DFT results

r²SCAN+rVV10 run on Ti2TaNb7Te16 (P-6m2) (remark: the magnetic order is undecided) finished: largest site-resolved magnetic moment = 0.85 μ_B, μ0M = 0.00 T, abs(P(EF)) = 0.00 %, min(E_non-FM) − EFM = -1 meV per magnetic atom
r²SCAN run on SrHf2O5 (#4) finished: calculated density = 7.91 g/cm^3, energy above the convex hull of competing phases = 40 meV per atom, crystal binding energy relative to isolated atoms = 7.26 eV/atom